Computed values

Task: estimate the r2SCAN meta-GGA result for Al$_8$Mn$_4$Er (101) in I4/mmm, #139 (a half-occupied layer of Al termination above Al and Mn$_2$Al$_2$).
Answer: work function 4.30 eV

Task: estimate the r2SCAN meta-GGA result for Mo$_2$WV (111) in Fm-3m, #225 (V termination above Mo).
Answer: work function 3.83 eV

Q: What does r2SCAN meta-GGA give for the (100) surface of ScPd2Pb in Fm-3m (ending in 2 Pd over ScPb)?
A: The work function is 4.51 eV.

Q: What does r2SCAN meta-GGA give for Nb$_2$ZrC$_2$ (103) in Immm, #71 (Nb termination above ZrC$_2$)?
A: The work function is 3.81 eV.

Task: estimate the r2SCAN meta-GGA result for the (100) surface of FeAsS in P21/c (ending in S over Fe).
Answer: work function 5.08 eV

Task: estimate the r2SCAN meta-GGA result for Ga$_3$Mg$_9$Sr (001) in C2/m, #12 (MgGa termination above 2 Mg).
Answer: work function 3.81 eV

Task: estimate the r2SCAN meta-GGA result for RuRhS$_4$ (010) in P2$_1$/c, #14 (2 S termination above RhRu).
Answer: work function 4.66 eV

Task: estimate the r2SCAN meta-GGA result for SnIn$_2$PdBa (101) in I4mm, #107 (In termination above Pd).
Answer: work function 4.17 eV

Q: What does r2SCAN meta-GGA give for Zr$_5$N$_2$ (001) in C2/c, #15 (Zr termination above Zr and N)?
A: The work function is 2.83 eV.

Task: estimate the r2SCAN meta-GGA result for the (0001) surface of NiFe5O8 in R-3m (ending in Fe over 4 O).
Answer: work function 4.51 eV

Q: What does r2SCAN meta-GGA give for the (011) surface of Hf3TiN2 in Amm2 (ending in half a plane of N over Hf, Hf, N and Ti)?
A: The work function is 4.50 eV.

Task: estimate the r2SCAN meta-GGA result for Ni$_5$Si (010) in Cmmm, #65 (NiSi termination above 2 Ni).
Answer: work function 4.63 eV